{"compound": "wurtzite ZnO", "system": "Tc on Zn's site, charge +1, spin 2, about Cs symmetry, nucleus: Tc with 5 O at 2.05 to 2.19 Å, part of the defect and with the most spin", "method": "PBEsol on HSE06 geometries", "remark": "transition-metal guests' couplings missed their lab check; the orbital term is left out, and may be large", "A_iso(⁹⁹Tc) [MHz]": -141, "technetium-99 anisotropic hyperfine coupling b (A∥ = a + 2b) [MHz]": -24.8}